Simulation summary

crystal & space group & method & electron band mass [m₀] \\
\hline
C14H19NO4 & P-1 & r2SCAN+rVV10 & 5.20 \\
C5H6N2OSe & P2_1/c & r2SCAN+rVV10 & 3.60 \\
LaPtO3 & C2/m & r²SCAN & 1.10 \\
LiCaPuO5 & C2/c & r²SCAN & 6.10 \\
TlAgICl & P3m1 & r2SCAN+rVV10 & 0.34 \\
Sr3MnO5 & I4/mcm & r2SCAN+U & 42.00 \\
Sr2AcAlO5 & I4/mcm & r²SCAN & 1.20 \\
Na3Sm3HfS8 & R-3m & r²SCAN & 0.62 \\
CsCrP2SeS6 & C2 & r2SCAN+rVV10 & 5.60 \\
Sr3AsBrCl2 & P4/mmm & r2SCAN+rVV10 & 0.43 \\
Cs5Br4Cl & Immm & r2SCAN+rVV10 & 0.39 \\
LaAgTeSe & R-3m & r2SCAN+rVV10 & 0.81 \\
Ga-1212 (Sr2YCu2GaO7) & - & r²SCAN & 1.00 \\
C4H9B5La2O15 & Cc & r2SCAN+rVV10 & 14.00 \\
YCu3Te3 & Pnnm & r²SCAN & 0.53 \\
Rb3CrPu2Se6 & C2/m & r2SCAN+rVV10 & 2.50 \\
KSr(NH2)3 & P2_1/c & r²SCAN & 0.47 \\
CaCrO3 & C2/c & r2SCAN+U & 2.30 \\
GeSi2S6 & C2/c & r²SCAN & 0.69 \\
K2IrBr2F4 & C2/m & r²SCAN & 50.00 \\
C17H11IN6 & Cc & r2SCAN+rVV10 & 9.80 \\
K4Ni3F10 & I4/mmm & r2SCAN+U & 4.20 \\
CaCuScTe3 & Pnma & r2SCAN+rVV10 & 0.68 \\
Na2MoF8 & P1 & r²SCAN & 11.00 \\